Ca₂PtSi [R3m], Al-for-Pt substitution (Al_Pt), 1 in 7; HSEsol; electronic density of states near the Fermi level (within about 0.4 eV): 0.497 states/eV per atom
Mg₂PdBi [P4/mmm], neutral vacancy on the Pd sublattice (V_Pd), 32-atom cell; HSE06; electronic density of states near the Fermi level (within about 0.4 eV): 0.304 states/eV per atom
Sn₂Pt₃S₃Se₇ [P3m1], Cr-for-Sn substitution (Cr_Sn) (next to 6 Se), 1 in 6; TM; electronic density of states near the Fermi level (within about 0.4 eV): 0.195 states/eV per atom; spin polarisation in the vicinity of the Fermi level: 11.07 %; net μ_spin per cell: 2.894 Bohr magnetons; largest local magnetic moment (spin contribution): 2.874 Bohr magnetons
SrW4O12 [Im-3m], neutral W interstitial, 34-atom cell; optB88-vdW (remark: doubtful: the cell's symmetry or starting geometry may have kept it from a lower structure); electronic density of states near the Fermi level (within about 0.4 eV): 0.332 states/eV per atom
Ba₂AuCu [Amm2]; HSE06; electronic density of states near the Fermi level (within about 0.4 eV): 0.597 states/eV per atom
RhNiP [P31m], As-for-P substitution (As_P) (3-fold site), 1 in 9; HSE06; electronic density of states near the Fermi level (within about 0.4 eV): 0.276 states/eV per atom
Mg₁₄YSn [Amm2], neutral C interstitial (Cᵢ), 32-atom cell; optB88-vdW; electronic density of states near the Fermi level (within about 0.4 eV): 0.421 states/eV per atom
Y₂Pd₆PS₇ [I222], middle pair; optB88-vdW; electronic density of states near the Fermi level (within about 0.4 eV): 0.248 states/eV per atom
ScPd14Zn [P4/mmm], neutral B interstitial, 32-atom cell; HSE06; electronic density of states near the Fermi level (within about 0.4 eV): 0.634 states/eV per atom
Rh₃Ni [Pm3̄m], Ag-for-Ni substitution (Ag_Ni), 1 in 8; HSE12s; electronic density of states near the Fermi level (within about 0.4 eV): 0.466 states/eV per atom; spin polarisation in the vicinity of the Fermi level: -53.12 %; largest local magnetic moment (spin contribution): 1.535 Bohr magnetons
LaNi2In [P63/mmc]; HSE12; electronic density of states near the Fermi level (within about 0.4 eV): 0.507 states/eV per atom
BaYB₁₂ [P4/mmm], neutral Y self-interstitial (Yᵢ), 28-atom cell; PBEsol; electronic density of states near the Fermi level (within about 0.4 eV): 0.152 states/eV per atom
1T-TaS2 [P-3m1]; r2SCAN+D3(BJ); electronic density of states near the Fermi level (within about 0.4 eV): 0.452 states/eV per atom
CoCN₂ [P6₃/mmc], neutral vacancy on the Co sublattice (V_Co), 32-atom cell; PBEsol; electronic density of states near the Fermi level (within about 0.4 eV): 0.335 states/eV per atom
Hf₄NbC₄N [R3̄m], Ta-for-Hf substitution (Ta_Hf) (next to 6 C), 1 in 16; SG4; electronic density of states near the Fermi level (within about 0.4 eV): 0.241 states/eV per atom
La6In2NO [Fm-3m], Ge substituting for In, 1 in 8; r2SCAN+SOC; electronic density of states near the Fermi level (within about 0.4 eV): 0.528 states/eV per atom
La₂Pt₆PdB [R3̄m], Ba-for-La substitution (Ba_La), 1 in 8; r2SCAN+SOC; electronic density of states near the Fermi level (within about 0.4 eV): 0.504 states/eV per atom
Ir3Se2Te4 [C2/m]; LDA; electronic density of states near the Fermi level (within about 0.4 eV): 0.232 states/eV per atom
MgRhZn [I4mm], Ag-for-Mg substitution (Ag_Mg), 1 in 9; HSE06; electronic density of states near the Fermi level (within about 0.4 eV): 0.225 states/eV per atom
LiTcF₆ [Fm3̄m], neutral vacancy on the Tc sublattice (V_Tc), 32-atom cell; r2SCAN+rVV10; electronic density of states near the Fermi level (within about 0.4 eV): 1.375 states/eV per atom
MgRh₂Al [Fm3̄m], neutral O interstitial (Oᵢ), 32-atom cell; r2SCAN; electronic density of states near the Fermi level (within about 0.4 eV): 0.276 states/eV per atom
Ti₅C₄N [R3̄m], P-for-C substitution (P_C) (site 2 of 2), 1 in 16; HSE06; electronic density of states near the Fermi level (within about 0.4 eV): 0.189 states/eV per atom
RuCo₂AlC [P4/mmm], Ge-for-C substitution (Ge_C), 25% Ge; HSE12s; electronic density of states near the Fermi level (within about 0.4 eV): 0.268 states/eV per atom; spin polarisation in the vicinity of the Fermi level: 8.18 %; net μ_spin per cell: 11.29 Bohr magnetons; largest local magnetic moment (spin contribution): 1.876 Bohr magnetons
Si4C [Imm2], neutral Si vacancy (site 3 of 5), 30-atom cell; HSE06; electronic density of states near the Fermi level (within about 0.4 eV): 0.043 states/eV per atom